r²SCAN+rVV10 predicts that K2P3 (Fmmm) has a m*_h,b of 0.50 m₀, an a-axis hole effective mass of 0.69 m₀ and a m_h* along c of 2.2 m₀.